Calculated properties

La2MgZrO6 (space group C2/m, No. 12) by DFT-r2SCAN => net magnetic moment μ 0.00 μ_B/atom
Li7N2F (space group Cm, No. 8) by DFT-HSE06 => net magnetic moment μ 0.00 μ_B/atom
CsNbO3 (space group P-1, No. 2) by DFT-r2SCAN => net magnetic moment μ 0.00 μ_B/atom
vacancy-ordered double perovskite K2TiCl6 (space group Fm-3m) by DFT-PBE => net magnetic moment μ 0.00 μ_B/atom
K2PdCl4 (space group P4/mmm) by HSE06+D3 => net magnetic moment μ 0.00 μ_B/atom
SrNb2O6 (space group P6_3/mcm, No. 193) by DFT-r2SCAN => net magnetic moment μ 0.00 μ_B/atom
K2PdRhF6 (space group P4/m, No. 83) by DFT-r2SCAN => net magnetic moment μ 0.00 μ_B/atom
LaH2I (space group P-3m1, No. 164) by r2SCAN+rVV10 => net magnetic moment μ 0.00 μ_B/atom
double perovskite Ca2GaTaO6 by DFT-r2SCAN => net magnetic moment μ 0.00 μ_B/atom
BeBO2F (space group P2_1, No. 4) by DFT-r2SCAN => net magnetic moment μ 0.00 μ_B/atom
NiRhF6 (space group R-3) by DFT-r2SCAN => net magnetic moment μ 0.38 μ_B/atom
Tl4SnTe3 (space group I4/mcm, No. 140) by DFT-PBE => net magnetic moment μ 0.00 μ_B/atom
RbLa2CuS4 (space group Cmcm) by DFT-r2SCAN => net magnetic moment μ 0.00 μ_B/atom
(As4S4)(SBr2) (space group P1) by r2SCAN+D4 => net magnetic moment μ 0.00 μ_B/atom
Rb2NiH6 (space group Fm-3m) by r2SCAN+rVV10 => net magnetic moment μ 0.00 μ_B/atom
IrB (space group I4_1md, No. 109) by DFT-PBE => net magnetic moment μ 0.00 μ_B/atom